Calculated properties

Compound	Functional	Energy relative to the I41/amd structure [meV/atom]
scheelite-type yttrium vanadate	r2SCAN	23.49